Computed values

- amorphous InZnO_x (In/Zn = 2/1), O atom (bonded to 2 In and 2 Zn; 2.90 Å from the defect) at an O vacancy (charge 0; the missing O was bonded to 1 In and 3 Zn; nearest metals Zn at 1.9 Å, In at 2.2 Å, Zn at 2.3 Å, Zn at 2.3 Å and In at 3.3 Å): r2SCAN meta-GGA (remark: such values missed their lab check; a learned potential made the glass; includes a lasting rearrangement of the glass) ¹⁷O NMR quadrupolar coupling parameter C_Q 2.13 MHz, asymmetry parameter of the nuclear quadrupole interaction 0.63
- amorphous multicomponent oxide with In, Ga and Zn cations in a mole ratio of 2:1:3, O atom (bonded to 1 In, 1 Ga and 2 Zn; 3.16 Å from the defect) at an O vacancy holding one H (charge +1; as H on metal; the missing O was bonded to 2 In and 1 Ga; nearest metals In at 2.1 Å, In at 2.3 Å, Ga at 2.7 Å, Zn at 3.0 Å and Ga at 3.2 Å): LAK on r²SCAN geometries (remark: such values missed their lab check; a learned potential made the glass; includes a lasting rearrangement of the glass; the sign means little, as η is near 1) ¹⁷O NMR quadrupolar coupling parameter C_Q 2.55 MHz